DFT results

Crystal	Space group	System	Theory	Remark	¹¹⁵In isotropic hyperfine constant [MHz]	Axial hyperfine parameter b for indium-115 (with A∥ = a + 2b) [MHz]
InGaZnO4 (IGZO)	#10	substitutional nitrogen on the oxygen site adjacent to antisite zinc on the gallium sublattice (NO–ZnGa), Ga and Zn ordered in rows, charge +1, spin 1/2, on the O site with 2 Ga and 2 Zn at a mean 1.99 Å, about Cs symmetry, nucleus: In with 5 O at 2.10 to 2.17 Å, 4.1 Å from the atom with the most spin, mean of 2 alike	HSE06	this charge is never the stable one; the isotropic part lacks core polarization	-6.62	0.65